Computed values

With PBE+D3, we obtain for GdRh2Si2 (gadolinium rhodium silicide) [I4/mmm] a spin moment of gadolinium of 7.01 Bohr magnetons.
With r2SCAN+D4, we obtain for Li2ZnSnSe4 [Pc] a formation energy per atom of -0.94 eV/atom.